DFT results

| Crystal | System | Theory | Remark | Cl 2p3/2 core-electron binding energy shift (ΔCEBE) relative to Cl bound to Ti in an isolated TiCl<sub>4</sub> molecule [eV] | Initial-state component of the Cl 2p3/2 binding energy shift with respect to Cl bound to Ti in gaseous TiCl<sub>4</sub> [eV] | Cl 2p3/2 core-level shift minus its initial-state part, relative to Cl bonded to Ti in gas-phase TiCl<sub>4</sub> [eV] |
|---|---|---|---|---|---|---|
| pristine monoclinic HfO<sub>2</sub>(-111) | Cl atom (in Cl3Ti; bonded to Ti, and to 2 Hf of the surface) of the adsorbed product of the step TiCl3* → TiCl2* + Cl* (earlier: TiCl4 dissociates at its bond to Cl), coverage 0.76 per nm² | r²SCAN ΔSCF on r²SCAN+rVV10 geometries | not checked against measurements; the product may have lower forms | -2.24 | -1.05 | -1.19 |